DFT results

OH-covered a-InGaZnO4 with 6.9 OH nm⁻², reaction O-In(NMe2)2* + H2O → O-In(NMe2)(OH)* + HNMe2 (co-reactant's ligand exchange; following O-H* + In(NMe2)3 → O-In(NMe2)2* + HNMe2; the grafted In is bonded to one O and one OH of the surface), 1.16 nm² cell; transition-state theory on r2SCAN+rVV10 (remark: this method missed its lab check on barriers; a barrierless path may exist; one patch of a glass that a learned potential made; the products lie above the transition state); log10[k(100 °C)/s⁻¹], starting from the adsorbed state 9.6; log10[k(200 °C)/s⁻¹], starting from the adsorbed state 10.2; log10[k(300 °C)/s⁻¹], starting from the adsorbed state 10.6; log10[k(400 °C)/s⁻¹], starting from the adsorbed state 10.9
biaxially strained (−3.0%) clean Si(001)-(2×1), reaction SiHCl3(g) → SiHCl2* + Cl* (dissociative adsorption; the two halves go to the two atoms of one dimer) at whichever two nearby dimer atoms give the lowest path (bare Si and bare Si), 2.22 nm² cell; transition-state theory on r2SCAN+rVV10 (remark: this method missed its lab check on barriers); log10[k(800 °C)/s⁻¹], starting from the adsorbed state 10.9; log10[k(1000 °C)/s⁻¹], starting from the adsorbed state 11.0
bare Rh(111), reaction NMe2* → MeN=CH2* + H* (ligand's decomposition on a metal; following HNMe2 → NMe2* + H), 0.99 nm² cell; transition-state theory on RPBE//r2SCAN+rVV10 (remark: its electronic state is in doubt; r2SCAN+rVV10's magnetism here may be an artefact); base-10 logarithm of the barrier-crossing rate constant in s⁻¹ at 100 °C 7.1; base-10 logarithm of the barrier-crossing rate constant in s⁻¹ at 200 °C 8.3; base-10 logarithm of the barrier-crossing rate constant in s⁻¹ at 300 °C 9.1; base-10 logarithm of the barrier-crossing rate constant in s⁻¹ at 400 °C 9.7
amorphous SiO2 with 4.1 Si-CH3 per nm², etch step (*O)3Si(CH3) + HF(g) + NH3(g) → (*O)3SiF + CH4(g) + NH3(g) (HF replacing CH3, with NH3 as the proton's relay), at the Si that starts bonded to O at 1.62, O at 1.64, O at 1.67 and C at 1.85 Å, whose 1.85 Å bond breaks, 1.45 nm² cell; transition-state theory on RPBE//r2SCAN+rVV10 (remark: r2SCAN+rVV10 missed its lab check on barriers; a lower path may exist; may include the release of crowding strain; one patch of a glass that a learned potential made; one site of one small amorphous model); log base 10 of the per-second reaction rate constant of the adsorbed species at 25 °C -28.3; log base 10 of the per-second reaction rate constant of the adsorbed species at 250 °C -11.4; log base 10 of the per-second reaction rate constant of the adsorbed species at 600 °C -2.4
clean Si(001)-2×1, strained by +1.5% in its plane, reaction S (adatom) + Si (top layer) → S (top layer) + Si (adatom) (an adatom's exchange into the top layer), 2.44 nm² cell; transition-state theory on rev-vdW-DF2//r2SCAN+rVV10 (remark: not checked against measurements; a bare dimer is flat rather than buckled in some state; a higher saddle may lie on the way; a structure isn't fully relaxed; its electronic state is in doubt; on this stretched face a flat dimer may be lower; the path was followed in a higher electronic state); base-10 logarithm of the barrier-crossing rate constant in s⁻¹ at 400 °C 1.7; base-10 logarithm of the barrier-crossing rate constant in s⁻¹ at 600 °C 4.4; base-10 logarithm of the barrier-crossing rate constant in s⁻¹ at 800 °C 6.1; base-10 logarithm of the barrier-crossing rate constant in s⁻¹ at 1000 °C 7.2
otherwise H-terminated Si(001)-(2×1) with a top layer of Ge, reaction SiH2* → Si* + H2(g) (elimination from an adsorbed fragment; the group's H leaves with one of its own H atoms) bridging neighbouring atoms of two dimers in one row (Ge and Ge), 2.36 nm² cell; transition-state theory on rev-vdW-DF2//r2SCAN+rVV10 (remark: not checked against measurements); base-10 logarithm of the barrier-crossing rate constant in s⁻¹ at 400 °C 0.3; base-10 logarithm of the barrier-crossing rate constant in s⁻¹ at 600 °C 3.4; base-10 logarithm of the barrier-crossing rate constant in s⁻¹ at 800 °C 5.3; base-10 logarithm of the barrier-crossing rate constant in s⁻¹ at 1000 °C 6.7
H/Si(001)-(2×1) with ε∥ = +3.0%, reaction C (second layer) + Si (top layer) → C (top layer) + Si (second layer) (direct exchange between the top two layers; the two bonded atoms swap places directly, with no adatom or vacancy to help), 2.51 nm² cell; transition-state theory on rev-vdW-DF2//r2SCAN+rVV10 (remark: not checked against measurements; a spin crossing wasn't calculated; a structure isn't fully relaxed; its electronic state is in doubt); base-10 logarithm of the barrier-crossing rate constant in s⁻¹ at 400 °C -5.9; base-10 logarithm of the barrier-crossing rate constant in s⁻¹ at 600 °C -1.5; base-10 logarithm of the barrier-crossing rate constant in s⁻¹ at 800 °C 1.3; base-10 logarithm of the barrier-crossing rate constant in s⁻¹ at 1000 °C 3.3
clean (110)-oriented GaAs surface, reaction Te (adatom) + As (top layer) → Te (top layer) + As (adatom) (an adatom's exchange into the top layer), 1.35 nm² cell; transition-state theory on HSE06-D3(BJ)//r2SCAN+rVV10 (remark: not checked against measurements; a spin crossing wasn't calculated; its electronic state is in doubt); base-10 logarithm of the barrier-crossing rate constant in s⁻¹ at 400 °C 5.6; base-10 logarithm of the barrier-crossing rate constant in s⁻¹ at 550 °C 6.9; base-10 logarithm of the barrier-crossing rate constant in s⁻¹ at 700 °C 7.8
Pt(111) with its terrace covered by 0.9 O per nm², etch step *PtO + *O → PtO2(g) (the Pt is an adatom, and takes O from the terrace), 1.07 nm² cell; transition-state theory on RPBE//r2SCAN+rVV10 (remark: not checked against measurements; its electronic state is in doubt; the products lie above the transition state); log10 of the first-order rate constant k (s⁻¹) for crossing the barrier at 25 °C 2.6; log10 of the first-order rate constant k (s⁻¹) for crossing the barrier at 250 °C 7.3; log10 of the first-order rate constant k (s⁻¹) for crossing the barrier at 600 °C 9.8
Cu(111) with its terrace covered by 4.6 Br per nm², etch step *CuBr + *Br → CuBr2(g) (the Cu is an adatom, and takes Br from the terrace), 0.88 nm² cell; transition-state theory on rev-vdW-DF2//r2SCAN+rVV10 (remark: not checked against measurements; the products lie above the transition state; the saddle may be that of another motion); log10 of the first-order rate constant k (s⁻¹) for crossing the barrier at 25 °C 11.1; log10 of the first-order rate constant k (s⁻¹) for crossing the barrier at 250 °C 11.7; log10 of the first-order rate constant k (s⁻¹) for crossing the barrier at 600 °C 12.1
fluorinated α-Al2O3(0001), with 10.2 F per nm², ligand transfer F* + Al(CH3)3 → CH3* + AlF(CH3)2, which hands CH3 to a top Al atom (originally bonded to 2 O and 2 F), 1.37 nm² cell; transition-state theory on ωB97M-V//r2SCAN+rVV10 (remark: r2SCAN+rVV10 missed its lab check on barriers; a higher saddle may lie on the way; the products lie above the transition state; the saddle may be that of another motion; the starting site has a lower form); log10 of the kinetic constant in s⁻¹ for the adsorbed molecule passing over the barrier at 150 °C 11.3; log10 of the kinetic constant in s⁻¹ for the adsorbed molecule passing over the barrier at 250 °C 11.6; log10 of the kinetic constant in s⁻¹ for the adsorbed molecule passing over the barrier at 350 °C 11.8
W(110) with its terrace covered by 5.3 Cl per nm², etch step *WOCl + *Cl → WOCl2(g) (the W is an adatom, and takes Cl from the terrace), 1.13 nm² cell; transition-state theory on RPBE//r2SCAN+rVV10 (remark: not checked against measurements; the products lie above the transition state); log10 of the first-order rate constant k (s⁻¹) for crossing the barrier at 25 °C 3.3; log10 of the first-order rate constant k (s⁻¹) for crossing the barrier at 250 °C 7.5; log10 of the first-order rate constant k (s⁻¹) for crossing the barrier at 600 °C 9.8
(2×1)-reconstructed Ge(100) surface with each dimer atom capped by a single H, etch step (*Ge)2(*GeH)GeH + HF(g) + HF(g) → (*Ge)2(*GeH)GeF + HF(g) + H2(g) (HF replacing H, with a second HF as the proton's relay), 1.28 nm² cell; transition-state theory on r2SCAN+rVV10 (remark: this method missed its lab check on barriers); log base 10 of the per-second reaction rate constant of the adsorbed species at 25 °C -4.6; log base 10 of the per-second reaction rate constant of the adsorbed species at 250 °C 2.7; log base 10 of the per-second reaction rate constant of the adsorbed species at 600 °C 6.6
bare (-111) surface of monoclinic ZrO2, reaction HfCl3* → HfCl2* + Cl* (further dissociation; following HfCl4 → HfCl3* + Cl*; the grafted Hf is bonded to two O of the surface), 1.33 nm² cell; transition-state theory on RPBE//r2SCAN+rVV10 (remark: not checked against measurements); base-10 logarithm of the barrier-crossing rate constant in s⁻¹ at 100 °C 1.9; base-10 logarithm of the barrier-crossing rate constant in s⁻¹ at 200 °C 4.1; base-10 logarithm of the barrier-crossing rate constant in s⁻¹ at 300 °C 5.6; base-10 logarithm of the barrier-crossing rate constant in s⁻¹ at 400 °C 6.7
Mo(110) with its terrace covered by 3.6 F per nm², etch step *MoO2 + *F → MoO2F(g) (the Mo is an adatom, and takes F from the terrace), 1.12 nm² cell; transition-state theory on r2SCAN+rVV10 (remark: not checked against measurements; a higher saddle may lie on the way; the products lie above the transition state); log10 of the first-order rate constant k (s⁻¹) for crossing the barrier at 25 °C -5.6; log10 of the first-order rate constant k (s⁻¹) for crossing the barrier at 250 °C 2.3; log10 of the first-order rate constant k (s⁻¹) for crossing the barrier at 600 °C 6.6
RuAl(110) surface carrying 1.0 Br atoms per nm² on its terrace, etch step *Al + *Br → AlBr(g) (the Al is an adatom, and takes Br from the terrace), 1.00 nm² cell; transition-state theory on RPBE//r2SCAN+rVV10 (remark: not checked against measurements; its electronic state is in doubt; r2SCAN+rVV10's magnetism here may be an artefact; the products lie above the transition state); log10 of the first-order rate constant k (s⁻¹) for crossing the barrier at 25 °C 6.8; log10 of the first-order rate constant k (s⁻¹) for crossing the barrier at 250 °C 9.3; log10 of the first-order rate constant k (s⁻¹) for crossing the barrier at 600 °C 10.6